Calculated properties

[HSE] monoclinic In4BiLa3O12 [No. 6]: mixing enthalpy with respect to Pnma BiInO3 and Pnma LaInO3 = 2.491 meV atom⁻¹
[GGA-PBEsol] monoclinic In4Bi3LaO12 [No. 6]: mixing enthalpy with respect to Pnma BiInO3 and Pnma LaInO3 = 1.577 meV atom⁻¹